Fe<sub>5</sub>Ni<sub>3</sub> [#21] / SevenNet-0 (machine-learned potential) / minimum optical phonon frequency ω<sub>min</sub> at the Γ point (imaginary modes negative): 95.13 cm⁻¹
BiSe [P21/c] / PET-OMAD-S (machine-learned potential) (remark: doubtful: it includes the strain energy of another functional's geometry) / ΔE (vs. P-3m1 phase): 132.9 meV/atom